{"formula": "Mo3Si", "sg": "Pm-3n", "case": "Os migration by the vacancy mechanism, on Mo's site, paired with a vacancy of Mo", "xc": "r2SCAN", "Bader charge of Os in the lowest-energy configuration [e]": -0.82, "local magnetic moment on Os in the most stable configuration [Bohr magnetons]": 0, "relaxation volume Ω_rel of the lowest-energy state [Å^3]": -7.9, "nearest osmium-molybdenum separation in the lowest-energy state [Å]": 2.53, "nearest osmium-silicon separation in the lowest-energy state [Å]": 2.57}